First-principles data

amorphous InGaZnO4, Zn atom (bonded to 4 O; 2.59 Å from the defect) at interstitial H (charge -1; as a hydroxyl; nearest metals In at 2.6 Å, Zn at 2.6 Å, Ga at 2.7 Å, Ga at 2.8 Å and In at 3.0 Å) by LAK on r2SCAN geometries (remark: such values missed their lab check; a learned potential made the glass; metals trap two of the electrons, and in HSE06 such forms are almost never as stable as charge +1; includes a lasting rearrangement of the glass) -> ⁶⁷Zn C_Q 14.1 MHz
vanadium aluminum carbide MAX phase (P6_3/mmc, no. 194), monocrystalline with (11-20) top facet, current flow in the plane of that facet and normal to [1-100], zero surface specularity by r2SCAN + a Boltzmann size-effect model (remark: not checked against measurements; its bulk resistivity comes from a calculation that missed its lab check) -> ρ_film (5 nm, 295 K) 97.1 μΩ cm, ρ_film (10 nm, 295 K) 79.0 μΩ cm, ρ_film (20 nm, 295 K) 69.4 μΩ cm
clean (100) surface of silicon with p(2×2) ordering of buckled dimers, Si atom (bonded to 4 O) of intact adsorbed Si(OEt)4, surface coverage 0.85 nm⁻² by r2SCAN ΔSCF on r2SCAN+rVV10 geometries (remark: not checked against measurements; at best metastable, as a reacted form is lower) -> core-level Si 2p3/2 binding-energy shift (relative to Si bonded to 4 O in gaseous Si(OEt)4) 0.90 eV, initial-state part of the Si 2p3/2 shift (relative to Si bonded to 4 O in gaseous Si(OEt)4) 2.26 eV, final-state (screening) part of the Si 2p3/2 shift (relative to Si bonded to 4 O in gaseous Si(OEt)4) -1.36 eV
bare Ru(0001), B atom (in B2H5; bonded to 3 H and B, and to 2 Ru of the surface) of reacted B2H6 (split into B2H5 (on Ru) and H (on Ru)), coverage 0.99 per nm² by PBEsol ΔSCF on r2SCAN+rVV10 geometries (remark: not checked against measurements; other products may be lower) -> B 1s core-level shift (CLS) referenced to B with 4 H and one B as neighbors in the free B2H6 molecule, with the surface's pre-adsorption work function added -2.62 eV